CaZrF6 in Cmme by r2SCAN → average volume per atom 13 Å³/atom
rhombohedral K4BaBi2 in R3m, no. 160 by HSE06 → calculated E_gap 0.8 eV